Calculations on Cd2Sn2As3P (C2, monoclinic) with DFT (PBEsol) yield an enthalpy of mixing ΔH_mix from the I-42d end members CdSnP2 and CdSnAs2 of 1.963 meV per atom.